First-principles data

the aqueous cleavage of the Si-O bond of Si(OPO(OH)2)(OSiH3)2-OSiH3 (a cluster model of SiO2) by HF with H3O⁺, 3 further explicit waters, etchant at 1 mol/L, its parts already together, associative path by ωB97M-V/SMD//B3LYP-D4 (remark: this method missed its lab check) => gas-phase electronic contribution to ΔG‡ at 25 °C -74.6 kJ/mol, solvation contribution to the Gibbs free energy of activation (implicit solvent, 25 °C) 41.5 kJ/mol, ZPE part of the Gibbs barrier (25 °C) 13.9 kJ/mol, thermal enthalpy correction to ΔG‡ (excluding ZPE) at 25 °C -4.7 kJ/mol, entropy term (-TΔS) of the free energy barrier at 25 °C 69.5 kJ/mol
Si-terminated PtSi(011) surface with one Si atom at 1.9 Å depth replaced by Al, unit cell with b < a < c by rev-vdW-DF2 => height of Al relative to the top atomic plane of the clean surface -1.95 Å, off-site relaxation distance of aluminum 0.09 Å, distance between Al and the closest Pt atom 2.50 Å, distance between Al and the closest Si atom 2.75 Å, Bader effective charge of Al 1.99 e, greatest distance moved by a host atom 0.13 Å
an O vacancy holding two H in amorphous In-Ga-Zn oxide (In:Ga:Zn = 3:1:2), mean over sites by HSE06 (remark: a learned potential made the glass; not checked against measurements; in r2SCAN it would probably ionise first at some sites; a larger cell would probably lower r2SCAN's barrier at some sites) => smallest single-jump barrier from two H on metal atoms to one on a metal and one in an OH group in the 0 charge state 1.15 eV
Cu(111) with adsorbed CHCCO by r²SCAN+rVV10//rev-vdW-DF2 (remark: the same calculation in rev-vdW-DF2 missed its lab check) => formation energy w.r.t. CH$_4$(g) + H$_2$O(g) + H$_2$(g) 6.03 eV